First-principles data

[r2SCAN meta-GGA] Hf-Zr-Pt-Bi compound HfZr2Pt4Bi4 in I-42m, sheared by +3.38% between the [100] and [001] axes: elastic strain energy = 4.094 meV per atom, shearing stress = 1.577 GPa
[rVV10] chromous bromide (CrBr2) in C2/m: magnetic moment per atom = 0.00 Bohr magnetons per atom
[AM05] Sr-Pd-Cd compound Sr2PdCd in P4/mmm: DOS within ~0.2 eV of E_F = 0.590 states/eV per atom
[DFT (PBEsol)] Ta-Co-Ni compound TaCoNi2 in I4/mmm: cell volume per atom = 11.8 Å³ per atom
[DFT (PBEsol)] Sr8SnPbO12 (strontium tin lead oxide) in R-3, +1% [11-20] uniaxial strain: cell volume per atom = 15.6 Å³ per atom
[mBJ] XeF4 in I4/m (remark: doubtful): conduction-band effective mass = 3.90 m_e
[PET-OMat-S (machine-learned potential)] Ca3Ga2O6 in I4/mmm, -1% uniaxial strain along [100]: elastic strain energy = 0.092 meV per atom, longitudinal stress in uniaxial tension (+) or compression (−) = -0.257 GPa
[r2SCAN+SOC] Na2Li2CaBi2 in R-3m: cell volume per atom = 26.5 Å³ per atom